Calculated properties

Calculations on a neutral O-site vacancy (V(O)) in KBa₁₂Sr₃Ir₈Ta₈O₄₈ (No. 216) with DFT-PBEsol yield a change of the net moment by a vacancy of 0.00 μB.
With DFT-HSE06, we obtain for Sc7HfW11SbO48 (P1) a calculated band gap of 5.52 eV.
Calculations on SrNb2Se4 (Pbcn) with r2SCAN+rVV10 yield a magnetic moment of 0.00 μB per atom.
Calculations on CsVN2 (Fd-3m) with DFT-r2SCAN yield a shear modulus of 50 GPa and a Young's modulus of 132 GPa.
Calculations on Na₂C₁₃(BH₄) (No. 143) with optB86b-vdW yield a formation energy of -0.10 eV per atom.
With r2SCAN+rVV10, we obtain for Cd₈Sb₂Te₅ (No. 15) a density of 5.96 g/cm³, an energy above competing phases of 12 meV/atom and a cohesive energy of 2.27 eV/atom.
Calculations on Fe₃SnGe₂ (No. 191) with DFT-PBEsol yield a magnetic moment of 0.00 μB per atom.
With BEEF-vdW, on RPBE's structures, we obtain for HfOs₂Al₂ (001) (No. 139) (slab: large) an adsorption energy of H by BEEF-vdW of -0.36 eV.
Calculations on Zn₂SiO₄-II (110) (against: CdTe) with DFT-r2SCAN (remark: about 2.1 eV less on a face of like energy) yield a semilocal ionisation energy of 8.81 eV and a semilocal electron affinity of 5.42 eV.
With r2SCAN+rVV10, we obtain for Ac₂CoSi (No. 160) (remark: the magnetic order is undecided) a largest atomic moment of 0.95 μB, a magnetisation of 0.06 T, a size of the spin polarisation at Fermi level of 42 % and a lead of parallel spins over the best other order of 1 meV per magnetic atom.
Calculations on CdSn2O5 (Cmcm) with DFT-HSE06 yield a volume of 14.0 Å³ per atom.
Calculations on Ta₂C (No. 186) (temperature: 1600) with PET-MAD corrected by r2SCAN yield a difference between the largest and the smallest expansion along the cell's axes, from 300 K to 1600 K, in dynamics under a potential corrected by DFT of 2.7 10⁻⁶/K.
Calculations on BiGaTeO₆ (No. 163) with DFT-HSE06 yield a magnetic moment of 0.00 μB per atom.
Calculations on CuP (No. 61) with DFT-r2SCAN yield a volume of 14.3 Å³ per atom.
Calculations on CdIn₂GeN₄ (No. 121) with QSGW yield a calculated band gap of 1.83 eV.
Calculations on Li₄MgPd₄Ga (010) (No. 65) (sites: 2) with the study of adsorption in the RPA (on RPBE's orbitals and structures) yield an energy of H on one atom less that at its best other site, in the RPA of -0.33 eV and an energy of CO on one atom less that at its best other site, in the RPA of 0.23 eV.